Calculated properties

Formula	Space group	Case	Method	Remark	Hole mass (harmonic mean over directions) [m_e]
Mo2SeS3	-	sheet, +1.2% uniaxial strain along a shortest lattice vector	PBEsol	doubtful	0.589
PCl3	P63	-	LDA	doubtful	2.596